Compound, Symmetry, Case, Functional, Remark, Result
monoclinic ordered CdS₀.₄Se₀.₆, C2, -, DFT (PBEsol), -, cell volume per atom 26.7 Å3/atom
rhombohedral YCaTeSe, R3m, "(11-20) facet, 8.4 Å film", DFT (PBEsol), -, density of electronic states g(E) within roughly 0.2 eV on either side of the Fermi level 0.543 states/eV per atom
ordered GaTe₀.₅Se₀.₅, -, "Vac_Se⁰ center in a sheet, 32-atom cell", HISS, doubtful, EA 4.43 eV
tetragonal Cu₄FeLa₄BaO₁₃, P4/m, -, DFT (r2SCAN), -, density of electronic states g(E) within roughly 0.4 eV on either side of the Fermi level 0.155 states/eV per atom; spin polarization near the Fermi level -3.95 %; largest on-site spin moment 3.804 μB